DFT results

| compound | case | theory | remark | result |
|---|---|---|---|---|
| amorphous InGaZnO4 (cooled at 270 K/ps) | In atom (bonded to 4 O; to 5 O without the defect; 2.22 Å from the defect) at an O vacancy holding one H (charge +1; as H on metal; the missing O was bonded to 1 In, 1 Ga and 2 Zn; nearest metals Ga at 1.9 Å, In at 2.2 Å, Zn at 2.3 Å, Zn at 2.5 Å and Zn at 3.6 Å) | LAK on r2SCAN geometries | such values missed their lab check, which had only other elements; a learned potential made the glass; includes a lasting rearrangement of the glass | ¹¹⁵In NMR quadrupolar coupling parameter C_Q -310 MHz |
| amorphous oxide with a metal composition of In:Ga:Zn = 3:1:2 | In atom (bonded to 5 O; 2.96 Å from the defect) at interstitial H (charge +1; as a hydroxyl; nearest metals Zn at 2.3 Å, Zn at 2.3 Å, In at 2.6 Å, In at 2.9 Å and In at 3.0 Å) | LAK on r2SCAN geometries | such values missed their lab check, which had only other elements; a learned potential made the glass | ¹¹⁵In NMR quadrupolar coupling parameter C_Q -402 MHz |
| amorphous In-Ga-Zn oxide (In:Ga:Zn = 3:1:1) | In atom (bonded to 5 O; 3.23 Å from the defect) at an O vacancy holding one H (charge -1; as H on metal; the missing O was bonded to 2 In and 1 Zn; nearest metals Ga at 1.1 Å, Zn at 1.8 Å, Zn at 2.0 Å, In at 3.3 Å and Zn at 3.4 Å) | LAK on r2SCAN geometries | such values missed their lab check, which had only other elements; a learned potential made the glass; it may ionize in a larger cell; metals trap two of the electrons, and in HSE06 such forms are almost never as stable as charge +1 | ¹¹⁵In NMR quadrupolar coupling parameter C_Q 171 MHz |
| amorphous-phase In2O3 | In atom (bonded to 6 O; 3.16 Å from the defect) at interstitial H (charge -1; as a hydroxyl; nearest metals In at 2.6 Å, In at 2.7 Å, In at 2.7 Å, In at 3.2 Å and In at 3.2 Å) | HSE06 on r2SCAN geometries | such values missed their lab check, which had only other elements; a learned potential made the glass; it may ionize in a larger cell; metals trap two of the electrons, and in HSE06 such forms are almost never as stable as charge +1; includes a lasting rearrangement of the glass | ¹¹⁵In NMR quadrupolar coupling parameter C_Q -135 MHz |
| amorphous oxide with a metal composition of In:Ga:Zn = 1:1:2 | In atom (bonded to 6 O; 3.62 Å from the defect) at an O vacancy (charge 0; the missing O was bonded to 1 Ga and 3 Zn; nearest metals Ga at 1.4 Å, Zn at 1.7 Å, Zn at 2.0 Å, Zn at 2.2 Å and In at 2.9 Å) | HSE06 on r2SCAN geometries | such values missed their lab check, which had only other elements; a learned potential made the glass | ¹¹⁵In NMR quadrupolar coupling parameter C_Q 340 MHz |
| amorphous oxide with a metal composition of In:Ga:Zn = 3:2:1 | In atom (bonded to 6 O at 2.06 to 2.41 Å) (the higher in coupling of 2 such), quenched sample no. 2, free of defects | LAK on r2SCAN geometries | such values missed their lab check, which had only other elements; a learned potential made the glass | ¹¹⁵In NMR quadrupolar coupling parameter C_Q 268 MHz |
| non-crystalline In-Ga oxide of metal composition In:Ga = 1:1 | In atom (bonded to 5 O; 3.15 Å from the defect) at interstitial H (charge -1; as a hydroxyl; nearest metals Ga at 2.6 Å, In at 2.6 Å, In at 2.6 Å, In at 2.7 Å and In at 3.2 Å) | LAK on r2SCAN geometries | such values missed their lab check, which had only other elements; a learned potential made the glass; it may ionize in a larger cell; metals trap two of the electrons, and in HSE06 such forms are almost never as stable as charge +1 | ¹¹⁵In NMR quadrupolar coupling parameter C_Q 315 MHz |
| amorphous In-Ga-Zn oxide (In:Ga:Zn = 4:2:3) | In atom (with a share of the trapped electrons; neighbours O at 2.13, 2.23, 2.25 and 2.27 Å; nearest metal Zn at 2.78 Å; 1.54 Å from the defect) at an O vacancy holding one H (charge -1; as H on metal; the missing O was bonded to 2 In and 2 Ga; nearest metals In at 1.5 Å, Zn at 1.7 Å, In at 2.3 Å, Ga at 2.8 Å and Ga at 3.7 Å) | LAK on r2SCAN geometries | such values missed their lab check, which had only other elements; a learned potential made the glass; metals trap two of the electrons, and in HSE06 such forms are almost never as stable as charge +1 | ¹¹⁵In NMR quadrupolar coupling parameter C_Q 247 MHz; EFG asymmetry parameter η 0.07 |
| amorphous oxide with a metal composition of In:Ga:Zn = 4:1:1 | In atom (bonded to 6 O at 2.12 to 2.24 Å), quenched sample no. 2, free of defects | r2SCAN | such values missed their lab check, which had only other elements; a learned potential made the glass | ¹¹⁵In NMR quadrupolar coupling parameter C_Q 139 MHz; EFG asymmetry parameter η 0.05 |
| amorphous oxide with a metal composition of In:Ga:Zn = 10:1:1 | In atom (bonded to 5 O; 3.60 Å from the defect) at an O vacancy (charge 0; the missing O was bonded to 3 In; nearest metals In at 1.4 Å, In at 2.1 Å, In at 2.2 Å, In at 3.2 Å and In at 3.6 Å) | HSE06 on r2SCAN geometries | such values missed their lab check, which had only other elements; a learned potential made the glass | ¹¹⁵In NMR quadrupolar coupling parameter C_Q -270 MHz |